Simulation summary

ordered In0.375Al0.625Sb0.875As0.125 in R3m / PET-MAD-S 1.6+D3(BJ) (machine-learned potential) / C44 21.03 GPa / polycrystalline Poisson's ratio ν (Hill average) 0.295 / Vickers hardness (empirical model) 3.651 GPa / speed of sound (longitudinal, polycrystalline) 4.136 km s⁻¹ / transverse sound velocity vt of the polycrystalline aggregate 2.232 km s⁻¹ / ΘD (elastic) 238.5 K
BiRu2O6 in P-31m / SevenNet-0 (machine-learned potential) / C44 26.26 GPa / polycrystalline Poisson's ratio ν (Hill average) 0.388 / speed of sound (longitudinal, polycrystalline) 4.300 km s⁻¹ / transverse sound velocity vt of the polycrystalline aggregate 1.837 km s⁻¹ / ΘD (elastic) 263.6 K
In2GaBSb4 in I-42m / r²SCAN / C44 39.13 GPa / polycrystalline Poisson's ratio ν (Hill average) 0.260 / Vickers hardness (empirical model) 4.696 GPa / speed of sound (longitudinal, polycrystalline) 4.080 km s⁻¹ / transverse sound velocity vt of the polycrystalline aggregate 2.325 km s⁻¹ / ΘD (elastic) 251.1 K
Mn4LaCaGe4 in P4/mmm / PET-OMat-S (machine-learned potential) / C44 64.09 GPa / polycrystalline Poisson's ratio ν (Hill average) 0.261 / speed of sound (longitudinal, polycrystalline) 4.936 km s⁻¹ / transverse sound velocity vt of the polycrystalline aggregate 2.806 km s⁻¹ / ΘD (elastic) 355.5 K
CuTa2Sb3 in P-4m2 / MACE-MPA-0 (machine-learned potential) / C44 78.96 GPa / polycrystalline Poisson's ratio ν (Hill average) 0.288 / speed of sound (longitudinal, polycrystalline) 4.655 km s⁻¹ / transverse sound velocity vt of the polycrystalline aggregate 2.541 km s⁻¹ / ΘD (elastic) 312.7 K
Ca2Ag3Ga in R-3m / SevenNet-l3i5 (machine-learned potential) / C44 16.08 GPa / polycrystalline Poisson's ratio ν (Hill average) 0.343 / speed of sound (longitudinal, polycrystalline) 3.744 km s⁻¹ / transverse sound velocity vt of the polycrystalline aggregate 1.832 km s⁻¹ / ΘD (elastic) 219.3 K
Mo2W2Nb3 in R-3m / PET-OMat-S (machine-learned potential) / C44 88.56 GPa / polycrystalline Poisson's ratio ν (Hill average) 0.350 / speed of sound (longitudinal, polycrystalline) 5.295 km s⁻¹ / transverse sound velocity vt of the polycrystalline aggregate 2.545 km s⁻¹ / ΘD (elastic) 332.4 K
Rh2RuHf3 in P4/mmm / MACE-MPA-0 (machine-learned potential) / C44 54.32 GPa / polycrystalline Poisson's ratio ν (Hill average) 0.370 / speed of sound (longitudinal, polycrystalline) 4.168 km s⁻¹ / transverse sound velocity vt of the polycrystalline aggregate 1.892 km s⁻¹ / ΘD (elastic) 245.2 K